Crystal	Space group	experiment	Theory	Result
AgMg2GaS4	I-42m	-	r²SCAN	strongest Raman line 252 cm-1; strongest Raman line percent of area 25; strongest Raman line efficiency 270 ×10⁻⁹ per cm per sr; total Raman efficiency 1100 ×10⁻⁹ per cm per sr; mean electronic permittivity 4.77
Sn3WO6	C2/c	-	r2SCAN+rVV10 and r2SCAN	strongest Raman line 893 cm-1; strongest Raman line percent of area 22; strongest Raman line efficiency 1500 ×10⁻⁹ per cm per sr; total Raman efficiency 6800 ×10⁻⁹ per cm per sr; mean electronic permittivity 5.68
aluminum diboride	P6/mmm	-	r²SCAN	strongest Raman line 987 cm-1
AgZnScF6	P-31c	-	r²SCAN	strongest Raman line 487 cm-1; strongest Raman line percent of area 33; strongest Raman line efficiency 35 ×10⁻⁹ per cm per sr; total Raman efficiency 110 ×10⁻⁹ per cm per sr; mean electronic permittivity 2.41
RbZnBe3F9	P-6c2	-	r²SCAN	strongest Raman line 421 cm-1; strongest Raman line percent of area 22; strongest Raman line efficiency 2.4 ×10⁻⁹ per cm per sr; total Raman efficiency 11 ×10⁻⁹ per cm per sr; mean electronic permittivity 1.88
LiSiBO4	I-4	-	r²SCAN	strongest Raman line 522 cm-1; strongest Raman line percent of area 69; strongest Raman line efficiency 43 ×10⁻⁹ per cm per sr; total Raman efficiency 62 ×10⁻⁹ per cm per sr; mean electronic permittivity 2.61
C6H12Cl2GeSe2	Cmc2_1	-	r2SCAN+rVV10 and r2SCAN	strongest Raman line 144 cm-1; strongest Raman line percent of area 32; strongest Raman line efficiency 2000 ×10⁻⁹ per cm per sr; total Raman efficiency 6300 ×10⁻⁹ per cm per sr; mean electronic permittivity 3.68
Cu3POSe3	Cm	-	r²SCAN	strongest Raman line 292 cm-1; strongest Raman line percent of area 35; strongest Raman line efficiency 17000 ×10⁻⁹ per cm per sr; total Raman efficiency 47000 ×10⁻⁹ per cm per sr; mean electronic permittivity 9.00
wurtzite aluminium phosphide	P6_3mc	AlP (F-43m): electronic permittivity = 7.54	r²SCAN	strongest Raman line 433 cm-1; strongest Raman line percent of area 53; strongest Raman line efficiency 120 ×10⁻⁹ per cm per sr; total Raman efficiency 220 ×10⁻⁹ per cm per sr; mean electronic permittivity 7.38
Ba2MgBiSb	Cmc2_1	-	r2SCAN+rVV10 and r2SCAN	strongest Raman line 65 cm-1; strongest Raman line percent of area 23; strongest Raman line efficiency 1300 ×10⁻⁹ per cm per sr; total Raman efficiency 5900 ×10⁻⁹ per cm per sr; mean electronic permittivity 9.37
Al5As2PSe3	Pmm2	-	r²SCAN	strongest Raman line 105 cm-1; strongest Raman line percent of area 40; strongest Raman line efficiency 830 ×10⁻⁹ per cm per sr; total Raman efficiency 2100 ×10⁻⁹ per cm per sr; mean electronic permittivity 6.54
SrLaCoO4	I4mm	-	r2SCAN+U and r2SCAN	strongest Raman line 325 cm-1; strongest Raman line percent of area 49; strongest Raman line efficiency 4800 ×10⁻⁹ per cm per sr; total Raman efficiency 9800 ×10⁻⁹ per cm per sr; mean electronic permittivity 5.54
Pb3Zr2TiO9	P3m1	-	r²SCAN	strongest Raman line 142 cm-1; strongest Raman line percent of area 16; strongest Raman line efficiency 310 ×10⁻⁹ per cm per sr; total Raman efficiency 1900 ×10⁻⁹ per cm per sr; mean electronic permittivity 5.87
aluminum thiophosphate	P-42c	-	r2SCAN+rVV10 and r2SCAN	strongest Raman line 426 cm-1; strongest Raman line percent of area 43; strongest Raman line efficiency 1000 ×10⁻⁹ per cm per sr; total Raman efficiency 2400 ×10⁻⁹ per cm per sr; mean electronic permittivity 4.14
Na2PtSe2	Cmc21	-	r²SCAN	strongest Raman line 182 cm-1; strongest Raman line percent of area 19; strongest Raman line efficiency 870 ×10⁻⁹ per cm per sr; total Raman efficiency 4500 ×10⁻⁹ per cm per sr; mean electronic permittivity 6.58
Ca2YSbO6	Pc	-	r²SCAN	strongest Raman line 687 cm-1; strongest Raman line percent of area 36; strongest Raman line efficiency 97 ×10⁻⁹ per cm per sr; total Raman efficiency 270 ×10⁻⁹ per cm per sr; mean electronic permittivity 3.68
Ag4HfTe4	I-42m	-	r2SCAN+rVV10 and r2SCAN	strongest Raman line 174 cm-1; strongest Raman line percent of area 34; strongest Raman line efficiency 4100 ×10⁻⁹ per cm per sr; total Raman efficiency 12000 ×10⁻⁹ per cm per sr; mean electronic permittivity 7.85
Ca8N4S	F-43m	-	r²SCAN	strongest Raman line 336 cm-1; strongest Raman line percent of area 34; strongest Raman line efficiency 6700 ×10⁻⁹ per cm per sr; total Raman efficiency 20000 ×10⁻⁹ per cm per sr; mean electronic permittivity 7.59
Y(SeO3)F	P21/m	-	r²SCAN	strongest Raman line 866 cm-1; strongest Raman line percent of area 40; strongest Raman line efficiency 140 ×10⁻⁹ per cm per sr; total Raman efficiency 360 ×10⁻⁹ per cm per sr; mean electronic permittivity 2.81
Bi2O2(SeO4)	Ccce	-	r²SCAN	strongest Raman line 819 cm-1; strongest Raman line percent of area 34; strongest Raman line efficiency 780 ×10⁻⁹ per cm per sr; total Raman efficiency 2300 ×10⁻⁹ per cm per sr; mean electronic permittivity 5.10
silver tetrathiophosphate	P-43n	-	r²SCAN	strongest Raman line 406 cm-1; strongest Raman line percent of area 44; strongest Raman line efficiency 3100 ×10⁻⁹ per cm per sr; total Raman efficiency 7100 ×10⁻⁹ per cm per sr; mean electronic permittivity 6.69
Zn2Ge3O8	P4_332	-	r²SCAN	strongest Raman line 770 cm-1; strongest Raman line percent of area 39; strongest Raman line efficiency 81 ×10⁻⁹ per cm per sr; total Raman efficiency 210 ×10⁻⁹ per cm per sr; mean electronic permittivity 3.68
LiZn(CO3)(OH)	Pmn2_1	-	r²SCAN	strongest Raman line 3463 cm-1; strongest Raman line percent of area 26; strongest Raman line efficiency 45 ×10⁻⁹ per cm per sr; total Raman efficiency 170 ×10⁻⁹ per cm per sr; mean electronic permittivity 2.50
Al2GeTe	I-42d	-	r2SCAN+rVV10 and r2SCAN	strongest Raman line 293 cm-1; strongest Raman line percent of area 48; strongest Raman line efficiency 2000 ×10⁻⁹ per cm per sr; total Raman efficiency 4100 ×10⁻⁹ per cm per sr; mean electronic permittivity 10.04